{"compound": "tetragonal Heusler SnFeRh2", "method": "GGA-PBE", "calculated band-gap energy [eV]": 0.00}
{"compound": "Mg2EuSb2", "space_group": "P-3m1", "method": "GGA-PBE", "calculated band-gap energy [eV]": 0.00}